Simulation summary

According to transition-state theory on rev-vdW-DF2//r2SCAN+rVV10 (no better than guessing on published processes), the initial uptake of MoO2Cl2 after the inhibitor (dimethylamino)trimethylsilane (100 Pa; a full layer wherever it stays) on bare Mo(110) versus 4H-SiC(0001), with one H on each top Si atom (precursor at 10 Pa) (remark: this method missed its lab check on sticking probabilities; first steps on ideal surfaces, not a film's selectivity; this approach missed its lab check on selectivity; uptake on Mo(110) may be too high) has a log10 of the uptake rate on Mo(110) over that on H-terminated SiC (250 °C) of 13.7.